DFT results

Crystal, Space group, System, Functional, Remark, a_iso(²⁷Al) [MHz], ²⁷Al dipolar hyperfine coupling b (A∥ = a_iso + 2b) [MHz]
wurtzite AlN, P63mc, "B on Al's site next to Zr on Al's site, charge 0, spin 1/2, about C1 symmetry, nucleus: Al with 4 N at 1.87 to 1.91 Å, 3.03 Å from the atom with the most spin", PBEsol on HSE06 geometries, the isotropic part lacks core polarization, 48.6, 0.29
alpha-alumina, #167, "vanadium-for-Al substitution, charge +1, spin 1/2, about C1 symmetry, nucleus: Al with 6 O at 1.85 to 1.96 Å, 3.28 Å from the atom with the most spin", r2SCAN on HSE06 geometries, the isotropic part lacks core polarization, 12.0, 1.20